Simulation summary

Crystal  Space group  System  Functional  Remark  E_surf [J/m2]
RuCo5  P2/m  (001) surface, 18.6 Å film  PET-OMat-S (machine-learned potential)  -  2.18
ZrCoH3  Cmcm  (100) surface, 7.1 Å film  MACE-MPA-0 (machine-learned potential)  -  1.57
NaSbZn  P4/nmm  (100)-oriented surface, thickness t = 11.2 Å  PET-OMAD-S (machine-learned potential)  -  0.42
CaZn3O4  Amm2  (010) surface, 11.8 Å film  PET-OMAD-S (machine-learned potential)  doubtful: the cells may differ in a second way, such as a distortion that only some of them made, so their differences needn't come from the stated change  0.82
AuCuSn2  P-3m1  (11-20)-oriented surface, thickness t = 8.5 Å  DFT-PBEsol  -  0.89
GeSi3C  Cm  (010) surface, 5.3 Å film  DFT-r2SCAN  doubtful: it includes the strain energy of another functional's geometry  1.44
Al2AsSb  R3m  (11-20)-oriented surface, thickness t = 12.6 Å  SCAN  doubtful: it includes the strain energy of another functional's geometry  0.69
CNTi2  R-3m  (11-20)-oriented surface, thickness t = 9.0 Å  r2SCAN+D3(BJ)-ATM  -  3.75
rutile O2V  -  (100)-oriented surface, thickness t = 11.3 Å  PET-OMat-S (machine-learned potential)  -  1.03
HfN2Ti  P4/nmm  (100)-oriented surface, thickness t = 9.4 Å  rev-vdW-DF2  doubtful: it includes the strain energy of another functional's geometry  2.95
BrCl4Cs2ITi  I4mm  (100)-oriented surface, thickness t = 3.7 Å  DFT (LDA)  -  0.18
TiNbSi4  Amm2  (010) surface, 5.3 Å film  DFT-PBEsol  doubtful: it includes the strain energy of another functional's geometry  2.27
LuOs2Si2  I4/mmm  (100)-oriented surface, thickness t = 8.2 Å  DFT-PBEsol  -  2.68
Ge6SiC  P3m1  (11-20) surface, 7.6 Å film  DFT-PBEsol  -  0.79
C3GeSi3Sn  Cm  (010)-oriented surface, thickness t = 10.3 Å  DFT-PBE  doubtful: it includes the strain energy of another functional's geometry  1.68
AlSb  Cmcm  (110) surface, 12.5 Å film  PET-OMat-S (machine-learned potential)  -  0.31
Al5As6Ga  P31m  (10-10)-oriented surface, thickness t = 18.2 Å  DFT-PBE  -  0.65
GeSiO4  P2/c  (001) surface, 4.7 Å film  DFT-r2SCAN  -  0.90
C2MoTi  R-3m  (10-10)-oriented surface, thickness t = 4.4 Å  SevenNet-0 (machine-learned potential)  -  3.32
HfTa2O6  P-3m1  (10-10) surface, 6.3 Å film  DFT-r2SCAN  doubtful: it includes the strain energy of another functional's geometry  0.72
AgAuTe  Cmcm  (100)-oriented surface, thickness t = 8.8 Å  PET-OMat-S (machine-learned potential)  -  -0.12
Ni3Pd2  Immm  (001)-oriented surface, thickness t = 20.3 Å  DFT-PBEsol  doubtful: it includes the strain energy of another functional's geometry  2.11
HFeSe2  Pnnm  (010) surface, 5.9 Å film  vdW-DF-C09  doubtful: it includes the strain energy of another functional's geometry  0.64
C5Ta4Zr  Immm  (010)-oriented surface, thickness t = 9.0 Å  PET-OMAD-S (machine-learned potential)  -  1.64
AlB3N3P  Cm  (010)-oriented surface, thickness t = 5.6 Å  vdW-DF-C09  doubtful: it includes the strain energy of another functional's geometry  1.43
AsFe2Ga  P21  (100)-oriented surface, thickness t = 9.1 Å  DFT (LDA)  doubtful  2.32
Cu5Ni2  C2/m  (100)-oriented surface, thickness t = 4.1 Å  DFT-PBE  doubtful: it includes the strain energy of another functional's geometry  1.68
GeNiPtSi  Pmc21  (010)-oriented surface, thickness t = 11.8 Å  DFT-PBEsol  -  1.99
Cd2SeTe2Zn  Imm2  (010)-oriented surface, thickness t = 4.4 Å  PET-OMat-S (machine-learned potential)  -  0.18
Al2CuNi  P4/mmm  (110)-oriented surface, thickness t = 6.2 Å  DFT-PBE  -  1.28
Al3Ni  Pm-3m  (111) surface, 6.7 Å film  DFT-PBE  -  0.70
ZnSiN2  P3m1  (11-20) surface, 4.6 Å film  DFT (LDA)  doubtful: it includes the strain energy of another functional's geometry  1.82